Calculated properties

KCu2S2 (potassium copper sulfide) (P42/m)
functional: r²SCAN+rVV10
magnetization M: 0.0 μ_B/atom